crystal, system, theory, remark, C_Q (e²qQ/h) of ¹⁷O [MHz]
amorphous In-Ga-Zn oxide (In:Ga:Zn = 2:1:3), "O atom (bonded to 3 In and 1 Zn; 4.00 Å from the defect) at an O vacancy with one H 2.2 Å away (charge -1; as H on metal; the missing O was bonded to 1 Ga and 2 Zn; the metals nearest to the vacant site are In at 1.6 Å, In at 1.8 Å, Ga at 2.5 Å, Zn at 2.6 Å and Zn at 3.2 Å)", HSE06 on r2SCAN geometries, "such values missed their lab check; a learned potential made the glass; the structure isn't a minimum in HSE06; metals trap two of the electrons, and in HSE06 such forms are almost never as stable as charge +1; includes a lasting rearrangement of the glass", 4.18